First-principles data

Calculations on one He atom in amorphous WO3 network with r2SCAN on r2SCAN+rVV10 geometries (remark: not checked against measurements; a learned potential made the glass; its cells are open ones, with large voids; in some cells the top is approximate, as no saddle converged, or counted from a lower form of the glass, or the barrier is only a lower bound for its path, or a lower path may be missing) yield a barrier to diffusion (highest point of the easiest path through the glass, relative to the lowest site, median over 3 cells) of 0.01 eV.